Calculated properties

With DFT-PBEsol, we obtain for orthorhombic Zr₄CN₃ [Pmmm, orthorhombic] a lowest optical phonon at the zone centre (negative if imaginary) of 148.2 cm⁻¹, an electron-phonon coupling constant λ of 0.561 and an electrons' mean free path at 300 K of 7.133 nm.